## TiScN (Pmc2_1, orthorhombic)
DFT-r2SCAN results
net magnetic moment: 0.00 μB/atom

## Cd5Ba3 (P6_3/mmc, hexagonal)
DFT-r2SCAN results
bulk modulus: 28 GPa